According to r2SCAN+rVV10, Al(OiPr)3 adsorbed on α-cristobalite SiO2(101) with 4.9 single silanols per nm² (coverage 0.61 per nm², intact) has a d_min(Al_ads-O_surf) of 1.92 angstrom, a smallest H-acceptor separation among surface-donated O-H···O hydrogen bonds of 1.56 angstrom, a maximum change in Al–O bond length upon adsorption of 0.051 angstrom and a maximum change in C–O bond length upon adsorption of 0.018 angstrom.